DD-PBE0 on HSE06 geometries gives the complex formed by Al replacing Zr and N replacing O in HZO [Pc, No. 7] (polar orthorhombic phase, Hf and Zr in alternate (001) planes, charge +1, spin 1/2, on the O site with 1 Hf and 2 Zr at a mean 2.11 Å, about C1 symmetry, nucleus: Hf with 6 O at 2.03 to 2.20 Å and 1 N at 2.34 Å, 2.34 Å from the atom with the most spin) (remark: the isotropic part lacks core polarization) a ¹⁷⁷Hf isotropic hyperfine parameter a$_{iso}$ of -15.2 MHz and a ¹⁷⁷Hf dipolar HFC A$_{dip}$ (A∥ = A$_{iso}$ + 2A_dip) of -0.63 MHz.

G0W0@ωB97X-D3(BJ)//ωB97X-D3(BJ) predicts that gaseous VH(NHMe)3 (name: hydridotris(methylamido)vanadium) (remark: not checked against measurements) has a binding energy of occupied level 7, counted from the highest, with levels of like energy grouped of 9.9 eV, a binding energy of occupied level 8, counted from the highest, with levels of like energy grouped of 11.8 eV, a binding energy of occupied level 9, counted from the highest, with levels of like energy grouped of 12.1 eV, a binding energy of occupied level 10, counted from the highest, with levels of like energy grouped of 14.0 eV, a binding energy of occupied level 11, counted from the highest, with levels of like energy grouped of 14.4 eV and a binding energy of occupied level 12, counted from the highest, with levels of like energy grouped of 14.6 eV.

DD-PBE0 on r2SCAN geometries predicts that amorphous SiO$_{2}$ with one OH group to six Si, containing one interstitial Co atom (mean over cells' lowest sites) (remark: not checked against measurements; the glass is a bond-switching model; an electronic state is unsure) has a (0/−1) acceptor level above the valence band of 8.60 eV.

r2SCAN gives an O atom (bonded to 1 In and 3 Zn at 1.97 to 2.09 Å) in amorphous In-Zn mixed oxide with a molar In-to-Zn ratio of 1:5 (defect-free, quenched sample 6) (remark: such values missed their lab check; a learned potential made the glass) a C_Q(¹⁷O) of -2.21 MHz and an EFG asymmetry parameter η of 0.01.

RPBE//r2SCAN+rVV10 predicts that the etch step (*Si)2(*SiH)Si(NH2) + HF(g) + H2O(g) → (*Si)(*SiH)SiF(NH2) + *SiH + H2O(g) (HF breaking the Si-Si back bond, with H2O as the proton's relay) on Si(100)-2×1 with each dimer capped by one NH$_{2}$ and one H and all NH$_{2}$ aligned along one side of the row (1.18 nm² cell) (remark: r2SCAN+rVV10 missed its lab check on barriers) has an E$_{act}$ (adsorbed reactants → TS) of 2.28 eV.

PBEsol ΔSCF on r2SCAN+rVV10 geometries predicts that an S atom (bonded to 4 F, and to Ir of the surface) of intact adsorbed SF4 on Ir(111) slab with a p(2×2) array of O adatoms in threefold fcc positions (¼ monolayer) (coverage 0.98 per nm²) (remark: not checked against measurements; at best metastable, as a reacted form is lower) has a S 2p3/2 BE shift from S with 4 bonded F neighbors in SF$_{4}$ vapor (WF of the adsorbate-free surface added) of -3.23 eV.

HISS predicts that an oxygen divacancy in monoclinic hafnium dioxide (on the O site with 4 Hf neighbours at a mean 2.20 Å and the O site with 4 Hf neighbours at a mean 2.20 Å, net spin 1 μB at charge -1 and 0 μB at charge -2) (remark: the spin is unsure; such values missed their lab check) has a vertical optical transition energy for electron ionization at q = -2 of 1.18 eV.

HSE06 on r2SCAN geometries gives a Zn atom (neighbours O at 1.92, 1.96, 1.99 and 2.10 Å; nearest metal Zn at 2.77 Å; 4.54 Å from the defect) at an O vacancy with one H 3.4 Å away (charge 0; as H on metal; the missing O was bonded to 1 Ga and 3 Zn; the metals nearest to the vacant site are Ga at 1.6 Å, Zn at 1.9 Å, Zn at 2.4 Å, Zn at 2.5 Å and Zn at 3.3 Å) in amorphous Ga-Zn mixed oxide with a molar Ga-to-Zn ratio of 1:5 (remark: a learned potential made the glass; the structure isn't a minimum in HSE06; this form is never the stable one in HSE06) a l = 0 component of the spin population in the atom's PAW augmentation sphere of 0.002 electrons, a p component of the local spin magnetization in the PAW sphere of 0.003 electrons and a l = 2 spin population in the atom's PAW augmentation sphere of 0.002 electrons.

RPBE//r2SCAN+rVV10 gives the reaction O-H* + O-Co(iPr-amd)* → (O)2Co* + HiPr-amd (later ligand exchange; following O-H* + Co(iPr-amd)2 → O-Co(iPr-amd)* + HiPr-amd; the grafted Co is bonded to one O of the surface; iPr-amd = N,N'-diisopropylacetamidinato) on amorphous SiO2 with 4.1 OH per nm² (1.45 nm² cell) (remark: not checked against measurements; its electronic state is in doubt; one patch of a glass that a learned potential made; the initial surface has a lower form; the reference surface isn't in its lowest form) a ΔE$_{rxn}$ (separated products, best site found) of -0.69 eV.

G0W0@ωB97X-D3(BJ)//ωB97X-D3(BJ) gives gaseous Te(SiMe3)2 (name: bis(trimethylsilyl)tellurium) a binding energy of occupied level 1, counted from the highest, with levels of like energy grouped of 7.7 eV.

HSE06 on r2SCAN geometries predicts that an O atom (bonded to 1 In, 1 Ga and 2 Zn; 3.34 Å from the defect) at an O vacancy with one H 4.8 Å away (charge -1; as H on metal; the missing O was bonded to 1 In and 2 Zn; the metals nearest to the vacant site are In at 1.4 Å, Zn at 2.0 Å, Zn at 2.5 Å, Zn at 3.1 Å and Zn at 3.3 Å) in amorphous In-Ga-Zn oxide (In:Ga:Zn = 1:1:2) (remark: such values missed their lab check; a learned potential made the glass; metals trap two of the electrons, and in HSE06 such forms are almost never as stable as charge +1) has a C_Q(¹⁷O) of -3.82 MHz.

rev-vdW-DF2 predicts that the band of the Ga-O stretch of OH bonded to Ga (4 modes per cell) at the reacting site after the step O-H* + MoO2Cl2 → O-MoO2Cl* + HCl on OH/H-terminated GaAs(110) (one OH on each surface Ga, one H on each surface As) (1.4 nm² cell) (remark: not checked against measurements; the product may have lower forms) has a surface-normal component of the infrared intensity per cell of 34 km/mol.

DD-r2SCAN gives Co replacing Y in cubic yttrium(III) oxide (on the Y site with 6 O neighbours at a mean 2.28 Å, net spin 4 μB at charge 0 and 3 μB at charge -1) (remark: such values missed their lab check) a vertical photoluminescence energy for electron capture at charge 0 of 2.84 eV and a vertical optical transition energy for electron ionization at q = -1 of 5.37 eV.

rev-vdW-DF2 predicts that the reaction O3* → O2* + O* on Rh(111) precovered with 9.9 CO per nm² (1.01 nm² cell) (remark: not checked against measurements; it may split as it lands) has a ΔE of reaction with adsorbates at infinite separation of -1.87 eV.

r2SCAN gives a Ga atom (bonded to 4 O; 3.95 Å from the defect) at interstitial H (charge -1; as H on metal; nearest metals Zn at 1.7 Å, Ga at 1.9 Å, Zn at 2.1 Å, Ga at 2.4 Å and Zn at 2.9 Å) in amorphous In-Ga-Zn oxide (In:Ga:Zn = 1:3:6) (remark: such values missed their lab check; a learned potential made the glass; usually not the lowest form at this charge) a C_Q(⁷¹Ga) of 16.8 MHz and an EFG asymmetry parameter η of 0.41.

r2SCAN+rVV10 gives a 5-atom manganese cluster supported on clean CoSi$_{2}$(111) with Si-Co-Si trilayer termination (lowest heaped or upright form) (remark: the heaped form may be barely stable, or a saddle) a smallest Mn-Mn separation within the cluster of 2.31 Å, a shortest distance to a surface Si atom of 2.37 Å, a q$_{B}$(cluster) of 1.73 e, a cluster net spin magnetic moment from Hirshfeld analysis of 10.0 μ_B and an energy to detach the cluster from the support with its shape held frozen (positive if bound) of 11.61 eV.

HSE06 predicts that a Si vacancy near the SiO$_{2}$/relaxed Si$_{0.25}$Ge$_{0.75}$(001) interface (8.0 Å into the Si0.25Ge0.75 from interface 1, at a site bonded to 3 Ge + 1 Si) (remark: one site in one model; one charge is only metastable; includes a wider rearrangement of the stack; not converged with the cell's size; this method missed its lab check) has a vertical transition level relative to the valence band maximum of Si$_{0.25}$Ge$_{0.75}$, q = -3 → -4 of 1.32 eV, a reorganisation energy released in charge state -4 after vertical charge transition from -3 of 0.18 eV, a vertical transition level relative to the valence band maximum of Si$_{0.25}$Ge$_{0.75}$, q = -4 → -3 of 1.04 eV, a reorganisation energy released in charge state -3 after vertical charge transition from -4 of 0.10 eV and a mass-weighted atomic displacement on charge capture or emission, ΔQ (-3/-4) of 2.6 amu^½ Å.

optB88-vdW//rev-vdW-DF2 predicts that TiCpCl adsorbed on Si/Ti-terminated Ti5Si3(0001) (remark: the same calculation in rev-vdW-DF2 missed its lab check; the program warned about an electronic state) has a formation energy relative to Ti(s), CH$_{4}$(g), HCl(g) and H$_{2}$(g) of 1.00 eV.

r2SCAN on HSE06 geometries gives P on Ge's site next to a vacancy of Ge in diamond-cubic Ge [Fd-3m] (at the measured lattice, charge -2, spin 1/2, about Cs symmetry, nucleus: Ge with 3 Ge at 2.48 to 2.53 Å, with the most spin, mean of 2 alike) (remark: probably depends on the cell's size; sensitive to the k-mesh; the isotropic part lacks core polarization) a ⁷³Ge Fermi contact hyperfine interaction of -165 MHz and a ⁷³Ge axial hyperfine parameter b (defined by A∥ = a + 2b) of -6.05 MHz.

r2SCAN predicts that Bi solute at the Σ13 (431)/[-111] symmetrical tilt grain boundary of fcc Cu (one solute atom per 0.98 nm²) (remark: this method missed its lab check) has an E$_{seg}$ at the most favorable segregation site, relative to a substitutional site in bulk Cu (negative if bound) of -1.47 eV.

transition-state theory on r2SCAN+rVV10 predicts that the reaction Al-O + NH3 → Al-NH2 + H-O of one molecule with one Al-O bond in vitreous Al$_{2}$SiO$_{5}$ (at one 1.8 Å bond picked as typical, with the attacked Al bonded to 4 O, and the leaving O to 3 Al at angles of 123° and 127° to the bond) (remark: not checked against measurements; a learned potential made the glass; other bonds change too; the search is unsure in glasses with a metal; includes the molecule's move from another atom, where it may react more easily; the attacked bond doesn't fully break; no tunnelling or back reaction) has a log10 rate coefficient (s⁻¹, molecule already at the bond, 400 °C) of 7.7 and a log10 rate coefficient (s⁻¹, molecule already at the bond, 900 °C) of 10.2.

r2SCAN+rVV10 with PBEsol's Born charges and ε∞ predicts that Bi/Li-substituted SrHfO$_{3}$ in the perovskite structure (1 Sr-site Bi and 1 Sr-site Li per 8 f.u.) (lowest arrangement found, stress-free, space group Pm, pseudocubic axes a ≤ b ≤ c, single domain at 0 K and fixed strain) (remark: not checked against measurements; seems to include a switch that may be irreversible; the cell is polar, so this may be a frozen ferroelectric's response) has a large-signal permittivity along c over ±1 MV/cm of 99.0, an induced polarisation along the c axis at 1 MV/cm of 8.68 μC/cm² and an energy stored per unit volume in a 1 MV/cm field parallel to c of 2.76 J/cm³.

harmonic transition-state theory on RPBE//rev-vdW-DF2 gives the dissociation of adsorbed Al(C$_{2}$H$_{5}$)$_{3}$ into adsorbed Al(C$_{2}$H$_{5}$)$_{2}$ and C$_{2}$H$_{5}$ on the Al/Ni-terminated NiAl(110) surface bearing 1.2 N,N'-diisopropylacetamidinate (iPr-amd) per nm² (1.64 nm² cell, iPr-amd: N,N'-diisopropylacetamidinate) (remark: the layer rearranges into a higher form than its reference, and a lower one may exist; an earlier saddle may be higher; may be too fast, as any rise to the separated fragments isn't counted; the reactant is unbound in this method, so this means little) a log10 k$_{fwd}$ (s⁻¹) at 200 °C of 2.7, a log10 k$_{fwd}$ (s⁻¹) at 300 °C of 4.4 and a log10 k$_{fwd}$ (s⁻¹) at 400 °C of 5.6.

rev-vdW-DF2 predicts that Ir at one outermost-plane Si site of the Si-terminated C49-TiSi$_{2}$(021) slab (axes a < c < b) (remark: this method missed its lab check on pure metals; the real surface would probably be partly covered by its own adatoms) has a substitution energy of Ir for Si relative to bulk Ir and bulk Si of 0.85 eV and a segregation energy E$_{seg}$ with respect to the same type of site at a depth of 5.4 Å (negative if this site is favoured) of -0.13 eV.

ωB97M-V//ωB97X-D3(BJ) gives the gas-phase dissociation SiCl3(hmds)⁻ → SiCl2(hmds)⁻ + Cl (hmds: bis(trimethylsilyl)amido) (remark: not checked against measurements) a ΔE of dissociation at 0 K of 2.66 eV.

rev-vdW-DF2 predicts that the reaction AlH(CH3)2* → Al(CH3)2* + H* on Al-terminated RuAl(100) precovered with 1.9 PF3 per nm² (1.07 nm² cell) has a breaking Al-H bond distance at the TS of 3.39 Å, a transition-state imaginary-mode wavenumber with immobile slab atoms, sign dropped of 244 cm^-1, a transition-state net Bader charge of the adsorbate of -0.29 e and a ZPVE correction to the forward barrier height of -0.09 eV.

PBEsol ΔSCF on r2SCAN+rVV10 geometries gives a surface Ga atom (bonded to 3 O, and to O of the adsorbate; 0.2 Å below the adsorbate-free surface's top heavy atom) beside intact adsorbed MeOH on adsorbate-free β-Ga$_{2}$O$_{3}$(010) (coverage 0.73 per nm²) (remark: its lab check passed, but had no case like this; the surface is metastable, as it has a lower form) a ΔE$_{B}$(Ga 2p3/2) relative to the substrate line of -0.10 eV.

r2SCAN gives interstitial O near the Si(110)/SiO$_{2}$ interface (4.8 Å into the amorphous SiO2 from interface 1, bonded to 2 Si at charge 0, bonded to 2 Si at charge -2) (remark: one site in one model; a metastable level in HSE06; the defect moves or rebonds away from this site; its depth differs with its charge; the same calculation in HSE06 missed its lab check) a 0/-1 trap level above the silicon valence band edge of 0.31 eV.

r2SCAN+rVV10 gives a gain peak (mostly the antisymmetric C-H stretch of CH3 bonded to N) in the infrared difference spectrum (after less before, reacting groups only, field normal to the surface, 20 cm-1 line width) of the step O-H* + Hf(NMe2)4 → O-Hf(NMe2)3* + HNMe2 on OH/H-terminated AlN(10-10) (one OH on each surface Al, one H on each surface N) (0.9 nm² cell) (remark: not checked against measurements; noisy force constants; the product may have lower forms) a per-cell gain in infrared absorption intensity, given as that of one equally tall line of 21 km/mol.

DD-PBE0 on HSE06 geometries gives the complex formed by Al replacing Ti and F replacing O in rutile titania (charge -1, spin 1/2, about C1 symmetry, nucleus: Ti with 6 O at 1.98 to 2.04 Å, with the most spin) (remark: hardly checked against measurements for such a metal; the orbital term is left out, and may be large) an A$_{dip}$(⁴⁷Ti) (A∥ = A$_{iso}$ + 2A_dip) of 10.8 MHz.

HSE06 on r2SCAN geometries predicts that a Ga atom (neighbours O at 1.87, 1.91, 1.96 and 2.24 Å; H at 1.64 Å; nearest metal Ga at 2.81 Å; 1.64 Å from the defect) at an O vacancy holding one H (charge +1; as H on metal; the missing O was bonded to 2 In and 2 Ga; nearest metals Ga at 1.8 Å, In at 2.2 Å, Ga at 2.3 Å, In at 2.4 Å and Ga at 3.4 Å) in amorphous In-Ga mixed oxide with a molar In-to-Ga ratio of 2:1 (remark: such values missed their lab check; a learned potential made the glass; the structure isn't a minimum in HSE06; the sign means little, as η is near 1) has a C_Q(⁷¹Ga) of 19.1 MHz and an EFG asymmetry parameter η of 1.

ωB97X-D3(BJ) predicts that the prereaction complex for gas-phase formation of Sn(PH$_{2}$)Cl and HCl from SnCl$_{2}$ and PH$_{3}$ by protonolysis (singlet) has a distance between the Sn and Cl atoms whose bond is broken in the reaction of 2.40 Å, a Mayer bond order of the reaction's scissile Sn–Cl bond of 0.86, a distance between the H and P atoms whose bond is broken in the reaction of 1.40 Å, a Mayer bond order of the reaction's scissile H–P bond of 0.96, a Sn-P internuclear distance for the bond formed in going from reactants to products of 2.74 Å and a Mayer bond order of the new Sn–P bond made by the reaction of 0.47.